monoclinic Sc2SbAsSe6 in Pm
functional: DD-RSH-CAM
theoretical energy gap: 1.15 eV

rhombohedral RuOs3Se8 in R-3
functional: HSE12
theoretical energy gap: 0.96 eV

triclinic ordered In0.5Ga0.25Al0.25Sb0.75As0.25 in P1, under biaxial strain of -2% in the (001) plane
functional: LDA
theoretical energy gap: 0.24 eV

monoclinic BiNiIn2AgSb in C2, external pressure of 4 GPa
functional: HSE06
theoretical energy gap: 0.00 eV

tetragonal ordered In0.25Ga0.25Al0.5N in I-4, +3% biaxial (001) strain at constant perpendicular cell length
functional: vdW-DF-cx
theoretical energy gap: 1.83 eV

Zr2VC3 in P4/mmm, on the lattice of Ta2VC3
functional: HSE06
theoretical energy gap: 0.00 eV

MgLa2TiO6 in C2/m, +1.2% uniaxial strain along [001]
functional: PBEsol
theoretical energy gap: 3.20 eV

FrK3I4 in Cmmm
functional: HSE06
theoretical energy gap: 4.67 eV

tetragonal Fe8Co in I4/mmm
functional: HSE06
theoretical energy gap: 0.00 eV

cubic CdNi4Yb in F-43m
functional: PBEsol
theoretical energy gap: 0.00 eV

monoclinic strontium nitride in C2/m
functional: r2SCAN+D4
theoretical energy gap: 1.17 eV

thortveitite-type scandium pyrogermanate
functional: CAM-B3LYP
theoretical energy gap: 9.56 eV

monoclinic InTlNa2Br4 in P2/m, under uniaxial strain of -3% in the [100] direction
functional: LAK
theoretical energy gap: 2.82 eV

trigonal InAl5As6 in P-31m, under uniaxial strain of -2% in the [1-100] direction
functional: BEEF-vdW
theoretical energy gap: 0.00 eV

monoclinic WZrSe2Te2 in P2/m
functional: HSE06
theoretical energy gap: 0.00 eV

tetragonal Lu2CaSbN in P4/mmm, using the CaLa2SbN cell parameters
functional: HISS+SOC
theoretical energy gap: 0.00 eV